Task: estimate the LDA result for monoclinic As1 Nb1 P5 Ta2 V3 (Cm, No. 8) (remark: doubtful: it includes the strain energy of another functional's geometry).
Answer: formation enthalpy -0.9 eV/atom